DFT results

## cubic chromium germanide Cr7Ge [Im-3m, cubic], two solute atoms far from each other
GGA-PBEsol results
remark: doubtful
N(E) within ~0.4 eV of EF: 0.801 states/eV per atom
spin polarization around the Fermi energy: -22.88 %
total magnetic moment per cell: 4.476 Bohr magnetons
maximum spin magnetic moment on a single atom: 1.153 Bohr magnetons
pair interaction energy (negative = attractive): 0.718 eV

## Sc3RuGa3Ge2 [P31m]
GGA-PBEsol results
N(E) within ~0.4 eV of EF: 0.328 states/eV per atom